Simulation summary

TiGeN₂O in Cc, #9, (010) surface, 6.0 Å film by HISS => computed minimum vertical band gap 3.790 eV
Cs₂SeF₄Cl₂ in I4/m, #87, (101) surface, 17.4 Å film by HISS+SOC => computed minimum vertical band gap 4.353 eV
ordered In₀.₈Ga₀.₂P in I4̄, #82, (100) surface, 18.3 Å film by HSE06 hybrid DFT => computed minimum vertical band gap 1.808 eV; vs measured: bulk In0.8Ga0.2P (alloy, F-43m): band gap 1.54 eV (single crystal, 300 K, direct, absorption)
ordered HgSe₀.₅Te₀.₅ in I4̄2d, #122, (110) surface, 6.7 Å film by HSEsol => computed minimum vertical band gap 1.316 eV
YbBr₂ in Pbcn, #60, (001) surface, 10.8 Å film by TM (remark: 4f levels left out) => computed minimum vertical band gap 3.999 eV
SrMg2P2O8 in P-3 by r²SCAN+rVV10 => computed minimum vertical band gap 5.434 eV
SnPb₂Mg₂S₅ in R3m, #160, (112̄0) surface, 5.9 Å film by HSE06 hybrid DFT => computed minimum vertical band gap 1.385 eV
RbBrF6 in R-3m, (11-20) surface, 7.8 Å film by HSE06 hybrid DFT => computed minimum vertical band gap 5.415 eV